First-principles data

PBEsol gives NaHClBr (Cm, #8) a hole mass (harmonic mean over directions) of 1.923 m_e, a shear modulus (Hill average) of 3.01 GPa, a Young's modulus (Hill average) of 8.39 GPa, a Poisson's ratio (Hill average) of 0.394 and a longitudinal speed of sound in a polycrystal of 2.756 km/s.